{"compound": "Cu₂CoSnS₄ (copper cobalt tin sulphide)", "space_group": "Fmm2", "method": "MS2", "maximum spin magnetic moment on a single atom [μ_B]": 2.347}
{"compound": "Na2HgMnCl6", "space_group": "R3", "system": "spins alternating (10-10) planes", "method": "DFT (PBEsol)", "maximum spin magnetic moment on a single atom [μ_B]": 4.320, "ΔE vs. FM start [meV per Mn atom]": -28.63}